At the r2SCAN+rVV10 level, a shorted capacitor of tetragonal (P4mm) BaTiO3 (001) between Pt(001) electrodes (25 cation planes thick, ending in BaO, fcc Pt strained to fit the film, abrupt single-domain model, planes counted from the interface that the polarization points away from) (remark: not checked against measurements) shows a N(EF) in cation plane 25 of 0.019 per eV per cation.